At the DFT-r2SCAN level, vacancy-assisted La migration in rhodium silicide (RhSi) (#62) (Si-site species + V_Si pair, cell setting with b < a < c) (remark: not checked against measurements; activation energies built on it missed their lab check) shows a migration barrier Em (∥ [010]) of 2.11 eV, an upper bound on the migration barrier for three-dimensional diffusion of 2.76 eV and an E_saddle,max (solute hops) − E_min (solute–vacancy pair) of 2.11 eV.

According to RPBE on r²SCAN geometries, Rh vacancy diffusion in rhodium aluminide (RhAl) (#221) (self-diffusion) (remark: not checked against measurements; activation energies built on it missed their lab check) has an Em (3D) of 3.17 eV.

According to PBEsol on r²SCAN geometries, migration of the Mg interstitial in pentatitanium trisilicide (Ti5Si3) (#193) (remark: not checked against measurements) has a migration barrier Em (∥ [001]) of 1.00 eV, an upper bound on the migration barrier for three-dimensional diffusion of 3.67 eV and a transition-state solution energy of Mg, highest saddle, vs. elemental bulk Mg of 3.66 eV.

At the RPBE on r²SCAN geometries level, vacancy-assisted Mg migration in Ti2AlN (#194) (occupying the Al lattice site, associated with a missing Al atom) (remark: not checked against measurements; activation energies built on it missed their lab check) shows an Em in the (001) plane of 0.73 eV and an E_saddle,max (solute hops) − E_min (solute–vacancy pair) of 0.68 eV.

At the RPBE on r²SCAN geometries level, vacancy-assisted Mn migration in vanadium aluminum carbide (V2AlC) (#194) (occupying the Al lattice site, associated with a missing Al atom) (remark: not checked against measurements; activation energies built on it missed their lab check) shows an Em in the (001) plane of 0.87 eV and an E_saddle,max (solute hops) − E_min (solute–vacancy pair) of 0.87 eV.

At the optB86b-vdW on r²SCAN geometries level, vacancy-assisted Pd migration in zirconium (Zr) (#194) (occupying the Zr lattice site, associated with a missing Zr atom) (remark: not checked against measurements) shows an Em in the (001) plane of 0.83 eV, an upper bound on the migration barrier for three-dimensional diffusion of 0.83 eV, an E_saddle,max (solute hops) − E_min (solute–vacancy pair) of 0.83 eV and an Eb(solute–vacancy), with Eb > 0 for attraction of 0.12 eV.

At the DFT-PBEsol level, Σ3 (111)[1-10] symmetric tilt grain-boundary diffusion of the substitutional Ag–vacancy pair, vacancy on Ru sites, in CsCl-type RuAl (remark: not checked against measurements) shows a ΔEm ([1-10]) of 3.17 eV, a ΔEm ([11-2]) of 3.17 eV, an excess migration barrier over bulk for the easiest direction of 0.84 eV and a migration barrier in the easiest direction minus the bulk's, plus the segregation energy of -0.43 eV.

According to DFT-r2SCAN, migration of the Os interstitial in hafnium nitride (HfN) (#225) (remark: not checked against measurements) has an Em (3D) of 0.69 eV, a transition-state solution energy of Os, highest saddle, vs. elemental bulk Os of 11.01 eV, an energy of the true interstitial relative to the lowest-energy configuration, in which it occupies a host site of 0.38 eV and an activation energy for migration as a true interstitial, with no stop on a host atom's site of 0.31 eV.

At the RPBE on r²SCAN geometries level, vacancy-assisted Na migration in dititanium nitride (Ti2N) (#136) (occupying the Ti lattice site, associated with a missing Ti atom) (remark: not checked against measurements; activation energies built on it missed their lab check) shows a migration barrier Em (∥ [001]) of 2.24 eV, an upper bound on the migration barrier for three-dimensional diffusion of 2.49 eV and an E_saddle,max (solute hops) − E_min (solute–vacancy pair) of 0.78 eV.

At the DFT-HSE06 level, migration of the Co interstitial in hafnium oxide (HfO2) (#29) (path: the lowest for long-range travel along one line, charge 0) (remark: a loosely converged saddle; not checked against measurements) shows a migration energy of 1.62 eV and a pressure derivative of the migration barrier, dE_m/dP of 5.3 Å³.

At the DFT-r2SCAN level, diffusion of the pair of substitutional Si and a vacancy on Ni sites along the Σ5 (310)[001] symmetric tilt grain boundary in CsCl-type NiAl (remark: not checked against measurements; a path might leave an antisite behind; a lower path may exist) shows a ΔEm ([1-30]) of 3.64 eV.

According to RPBE on r²SCAN geometries, vacancy-assisted Pt migration in osmium (Os) (#194) (occupying the Os lattice site, associated with a missing Os atom) (remark: not checked against measurements) has an Em in the (001) plane of 3.02 eV, an upper bound on the migration barrier for three-dimensional diffusion of 3.22 eV, an E_saddle,max (solute hops) − E_min (solute–vacancy pair) of 2.34 eV and an Eb(solute–vacancy), with Eb > 0 for attraction of 0.40 eV.

According to DFT-r2SCAN, migration of the Pd interstitial in Ti2AlC (#194) (remark: not checked against measurements) has an Em in the (001) plane of 0.49 eV, an upper bound on the migration barrier for three-dimensional diffusion of 7.85 eV and a transition-state solution energy of Pd, highest saddle, vs. elemental bulk Pd of 0.22 eV.

According to DFT-PBEsol, diffusion of the O interstitial or interstitialcy along the (11-22) twin boundary in WC-type TaN (remark: not checked against measurements) has a ΔEm ([1-100]) of 2.44 eV, a ΔEm ([11-2-3]) of 0.40 eV, an excess migration barrier over bulk for the easiest direction of -3.20 eV and a migration barrier in the easiest direction minus the bulk's, plus the segregation energy of -7.09 eV.

According to DFT-r2SCAN, vacancy-assisted Cr migration in titanium silicon carbide (Ti3SiC2) (#194) (occupying the Si lattice site, associated with a missing Si atom) (remark: not checked against measurements; activation energies built on it missed their lab check) has an Em in the (001) plane of 0.79 eV and an E_saddle,max (solute hops) − E_min (solute–vacancy pair) of 0.79 eV.

According to DFT-PBEsol, diffusion of the Li(Mg)-V(Mg) complex in magnesium oxide (MgO) (path: the lowest for long-range travel, charge -3) (remark: the pair may not be bound; not checked against measurements) has a migration energy of 1.38 eV.

At the DFT-r2SCAN level, Mg migration by the vacancy mechanism in Nb (Im-3m) (path: the lowest for long-range travel, on Nb's site, paired with a vacancy of Nb) shows a migration energy of 0.56 eV.

At the DFT-HSE06 level, migration of the Pt interstitial in 3C-silicon carbide (#216) (path: the lowest for long-range travel, charge +2) (remark: not checked against measurements) shows a migration energy of 2.02 eV.

According to optB86b-vdW on r²SCAN geometries, Ge migration by the vacancy mechanism in W2C (P-31m) (on W's site, paired with a vacancy of W) (remark: not checked against measurements; activation energies built on it missed their lab check) has a migration barrier Em (∥ [001]) of 3.14 eV, an upper bound on the migration barrier for three-dimensional diffusion of 3.60 eV and an E_saddle,max (solute hops) − E_min (solute–vacancy pair) of 2.88 eV.

At the DFT-r2SCAN level, diffusion of the Ni vacancy along the coincidence interface of NiAl(110) with N-terminated wurtzite AlN(000-1) (8:11 supercell match, relative rotation 12.4°, with the strain (3.7% and -2.7%) applied to AlN) (remark: this method missed its lab check; an idealized interface) shows a ΔEm ([001]) of 2.40 eV, a ΔEm ([1-10]) of 2.33 eV, an excess migration barrier over bulk for the easiest direction of -0.46 eV and a migration barrier in the easiest direction minus the bulk's, plus the segregation energy of -1.70 eV.

At the optB86b-vdW on r²SCAN geometries level, vacancy-assisted Hf migration in diniobium nitride (Nb2N) (#162) (occupying the Nb lattice site, associated with a missing Nb atom) (remark: not checked against measurements; activation energies built on it missed their lab check) shows an Em in the (001) plane of 3.09 eV, an upper bound on the migration barrier for three-dimensional diffusion of 3.63 eV and an E_saddle,max (solute hops) − E_min (solute–vacancy pair) of 2.92 eV.

At the DFT-PBEsol level, diffusion of the pair of substitutional Si and a vacancy on Al sites along the (112)[1-10] symmetric tilt grain boundary in θ-CuAl2 (remark: not checked against measurements; the defect's lowest form includes an antisite, and might come apart; a lower path may exist) shows a ΔEm ([1-10]) of 1.51 eV, a ΔEm ([11-1]) of 1.40 eV, an excess migration barrier over bulk for the easiest direction of 0.62 eV and a migration barrier in the easiest direction minus the bulk's, plus the segregation energy of -0.66 eV.

According to RPBE, diffusion of the interstitial C along the coincidence interface of Si-terminated NiSi2(111) with Ti-terminated TiN(111) (7:12 supercell match, relative rotation 10.9°, with the strain (-2.8% and -2.8%) applied to TiN) (remark: the same calculation in r2SCAN missed its lab check; an idealized interface) has a ΔEm ([-101]) of 0.87 eV, a ΔEm ([1-21]) of 0.87 eV, an excess migration barrier over bulk for the easiest direction of 0.42 eV and a migration barrier in the easiest direction minus the bulk's, plus the segregation energy of -1.74 eV.

According to RPBE on r²SCAN geometries, migration of the Ta interstitial in titanium monosilicide (TiSi) (#62) (setting with b shortest and a longest) (remark: not checked against measurements) has an Em in the (100) plane of 1.71 eV, an Em (3D) of 1.77 eV and a transition-state solution energy of Ta, highest saddle, vs. elemental bulk Ta of 6.95 eV.